## ordered Sc0.5Al0.5N (P3m1, #156)
LDA results
computed Eg (direct): 3.271 eV

## Zn2Pb2STe2Se (Pm, #6)
r²SCAN results
computed Eg: 0.93 eV

## AlLi3Ba2 (Cm, #8), in the unit cell of Ba2Zn3Al
GGA-PBEsol results
remark: doubtful
intrinsic resistivity at 300 K: 176.2 uOhm cm

## NiPtCoMn (Pmmm, #47), ε_biax = -1.5% in the (001) plane
r²SCAN results
volume: 12.7 A^3/atom

## NiPt2B3 (C2/m)
PET-OMat-S (machine-learned potential) results
volume: 10.9 A^3/atom

## MgCdGe2P4 (I-4)
HSE results
computed Eg (direct): 2.178 eV

## RbGaIn2Cl6 (R3)
HSE results
remark: without LO-TO splitting
highest-frequency Γ mode without LO–TO splitting: 283 cm⁻¹

## Al2ScN3 (I-4m2, #119)
PET-OMat-S (machine-learned potential) results
elastic stiffness constant C44: 88.22 GPa
polycrystalline Poisson's ratio ν (Hill average): 0.300
longitudinal acoustic velocity (polycrystalline average): 9.105 km s⁻¹
transverse wave speed cT in a polycrystalline solid: 4.868 km s⁻¹
Debye temperature derived from elastic moduli: 708.8 K

## GaAu2Mn (Fm-3m, #225), -1.2% strain applied along the [110] axis
HSE results
N(E) within ~0.2 eV of EF: 0.274 states/eV per atom
electron spin polarization in an energy window around EF: -16.28 %
maximum site-projected spin moment: 4.493 μ_B

## AlCuMg2Se4 (I-42m, #121)
HSE results
a: 5.798 Å
cell parameter along the c axis: 11.49 Å
theoretical density: 3.913 g/cm3
average nearest-neighbor distance: 2.454 Å
minimum distance from Se to its nearest neighbors: 2.403 Å
maximum distance from Se to its first-shell neighbors: 2.563 Å

## MgCdTe2 (R3m), -1% uniaxial strain along [0001]
HSE results
a: 4.621 Å
cell parameter along the c axis: 22.29 Å
theoretical density: 4.738 g/cm3
average nearest-neighbor distance: 2.802 Å
minimum distance from Te to its nearest neighbors: 2.786 Å
maximum distance from Te to its first-shell neighbors: 2.834 Å

## HfCo2Si2 (I4/mmm, #139), +3.6% shear, axes [100] and [001]
HISS results
remark: without LO-TO splitting
highest-frequency Γ mode without LO–TO splitting: 542 cm⁻¹

## InGa3P4 (Amm2)
r²SCAN results
static εr: 11.2

## marcasite-type FeSe2, ε_biax = +3% in the (010) plane
GGA-PBEsol results
total energy per atom referenced to zero strain: 27.29 meV/atom
avg. in-plane stress (+ = tension): 8.694 GPa

## SnRhZrNa (F-43m, #216)
r²SCAN results
volume: 18.1 A^3/atom

## SnSc2Te4 (Cmmm, #65)
HSE12 results
computed Eg: 0.00 eV

## Hf2ZrTi6CN2 (Cm)
AM05 results
computed Eg: 0.00 eV

## AlSiTe (R-3m, #166)
PBEsol on HSE06 bands with spin–orbit coupling results
directionally averaged electron mobility at 300 K: 49.83 cm²/(V s)
electron mobility in the ab plane at 300 K: 47.59 cm²/(V s)
electron mobility μe in the c direction at 300 K: 54.31 cm²/(V s)
300 K hole mobility μp, avg. over crystal directions: 316.9 cm²/(V s)
hole drift mobility μp (⊥ c, T = 300 K): 144.8 cm²/(V s)
c-axis hole mobility at 300 K: 661.1 cm²/(V s)

## L12 AgPt3 (Pm-3m, #221), -1.6% strain applied along the [001] axis
GGA-PBEsol results
remark: doubtful
N(E) within ~0.2 eV of EF: 0.907 states/eV per atom

## Nb6C3N2 (C2/m, #12)
r²SCAN results
volume: 12.0 A^3/atom

## Zr2ScAl (P4mm, #99)
LAK results
remark: doubtful: it includes the strain energy of another functional's geometry
formation energy from the elements: -0.21 eV atom⁻¹

## In2Cu3ScO6 (P-3m1, #164)
rev-vdW-DF2 results
remark: doubtful: it includes the strain energy of another functional's geometry
formation energy from the elements: -1.70 eV atom⁻¹

## Sn5Si (P-62m)
HSE results
formation energy from the elements: 0.35 eV atom⁻¹

## Hg2ZnO3 (Cc, #9)
TM results
electron band mass: 0.36 m0